{"compound": "Hf2Ti2N4SO", "space_group": "Amm2", "method": "SCAN+rVV10", "remark": "doubtful: the cell and its end members may not have kept one structure", "ΔE_mix vs. I4mm HfTiN2O and I4mm HfTiN2S [meV per atom]": 69.53}